First-principles data

Within PBE+U, orthorhombic Mg2FeOF4 (Cmcm, no. 63) is found to have a volume of 12.6 Å³ per atom.

Within DFT-PBEsol, willemite-II Si3N4 is found to have an energy relative to the P63/m structure of 84.00 meV/atom.

Within GW (G0W0@PBE), orthorhombic ordered Sn0.5Ge0.5O2 (Cmmm, no. 65) (applied [100]–[001] shear of +1.5%) is found to have a calculated band gap of 2.66 eV.

ThCr2Si2-type YIr2Si2 was studied in SevenNet-0 (machine-learned potential), where its lowest optical phonon at the zone centre (negative if imaginary) equals 93.71 cm⁻¹.

Within GW (G0W0@PBE), 1T-HfSe2 (P-3m1) (+1% biaxial strain in the (0001) plane, other dimensions held) is found to have a calculated band gap of 0.95 eV. Experiment gives unstrained HfSe2 (CdI2 type, P-3m1) a band gap of 1.13 eV (indirect, optical absorption).

Within PET-OMat-S (machine-learned potential), orthorhombic Na2Ta2P3Cl3 (Amm2, no. 38) is found to have a volume of 20.7 Å³ per atom.

Within PBE+D3(BJ), trigonal TaW3S4Se4 (P3m1, no. 156) (applied [1-100]–[11-20] shear of +1.2%) is found to have a density of states within about 0.4 eV of the Fermi level of 0.194 states/eV per atom, an energy relative to the unstrained cell of 0.696 meV/atom and a shear stress of 0.994 GPa.

A two-dimensional structure of Bi3SbS6 was studied in DFT-PBEsol (remark: doubtful), where its ionization potential equals 6.14 eV.

Within DFT-PBEsol, hexagonal molybdenum carbide MoC (P63/mmc, no. 194) (at 10 GPa) is found to have a density of states within about 0.2 eV of the Fermi level of 0.369 states/eV per atom.

Within DFT-PBE, cubic Ta (Im-3m, no. 229) is found to have a density of states within about 0.2 eV of the Fermi level of 1.346 states/eV per atom and a mean Fermi velocity of 5.890 10⁵ m/s.

Within PET-OMat-S (machine-learned potential), Mg2ZnSe2Te (Immm) is found to have a formation energy of -0.80 eV per atom.

Within DFT-PBEsol, hexagonal sodium niobium selenide NaNbSe2 (P63/mmc, no. 194) (under biaxial strain of +1.2% in the (0001) plane) is found to have a mean electron effective mass of 0.54 electron masses.